DFT results

- tetragonal As1 Bi1 Cd2 Cs2 (P4mm): PET-OMAD-S (machine-learned potential) bulk modulus 19 GPa
- monoclinic Co2 Ni8 Rh1 (C2/m), -1.6% (010) biaxial strain: PET-OMat-S (machine-learned potential) volume 11.0 Å³ per atom
- orthorhombic Al4 As1 N1 P2 (Pmm2): hybrid DFT (HSE06) (remark: doubtful) theoretical smallest direct gap 0.517 eV
- monoclinic H1 Na1 Se1 (P2₁/m): PBE0 theoretical smallest direct gap 4.198 eV, shear modulus (Hill average) 7.46 GPa, Young's modulus (Hill average) 19.70 GPa, Poisson's ratio (Hill average) 0.321, longitudinal speed of sound in a polycrystal 3.121 km/s, transverse speed of sound in a polycrystal 1.603 km/s
- CaZn2As2 (P4/nmm): DFT (r2SCAN) density 5.214 g/cm³, mean distance to the nearest neighbour 2.648 Å, lattice constant a 4.716 Å, lattice constant c 9.185 Å, mean distance from the Zn site to its first shell of neighbours 2.574 Å; vs lab value: CaZn2As2 (CaAl2Si2 type, P-3m1): density = 5.06 g/cm³ (X-ray density, X-ray diffraction)
- BaCa3Ni6Cu2 (R3m): DFT-PBEsol theoretical band gap 0.00 eV
- monoclinic As1 Cu1 La1 P1 Sn1 (Cm): PET-OMAD-S (machine-learned potential) lowest optical phonon at the zone centre (negative if imaginary) -42.60 cm⁻¹
- tetragonal Ru4 W1 (I4/m): MACE-MPA-0 (machine-learned potential) formation energy 0.06 eV per atom
- trigonal Li2 Se2 Sr1 (P-3m1): DFT (r2SCAN) formation energy -1.79 eV per atom
- Mg3NbAu4 (P4/mmm): MS-PBEl density of states within about 0.2 eV of the Fermi level 0.396 states/eV per atom
- orthorhombic Al5 Mo1 Ni1 Ti1 (Pmm2): DFT (LDA) formation energy -0.36 eV per atom
- orthorhombic Hf1 O4 Si1 (Cmmm): mBJ hole mass (harmonic mean over directions) 1.984 m_e
- tetragonal Li4 Mn1 Pd5 (P4/mmm): DFT-PBEsol (remark: not the ground state) elastic constant C33 127.2 GPa, elastic constant C44 54.25 GPa, Poisson's ratio (Hill average) 0.323, longitudinal speed of sound in a polycrystal 4.311 km/s, transverse speed of sound in a polycrystal 2.204 km/s, elastic Debye temperature 312.2 K
- orthorhombic Co6 Cu1 Ti5 (Immm): rMS-RPBEl theoretical band gap 0.00 eV
- orthorhombic Ca1 Cu2 O3 (Pmmn), (001) in-plane biaxial strain of +1%, no out-of-plane cell relaxation: r2SCAN+D3(BJ)-ATM density of states within about 0.4 eV of the Fermi level 0.282 states/eV per atom, energy relative to the unstrained cell 1.919 meV/atom, mean in-plane stress, positive in tension 2.492 GPa
- triclinic Co1 Ir1 O8 Sb2 (P-1), -1.5% (010) biaxial strain: DFT (r2SCAN) longest distance from O to its first shell of neighbours 2.091 Å, strain normal to the (010) plane 1.187 %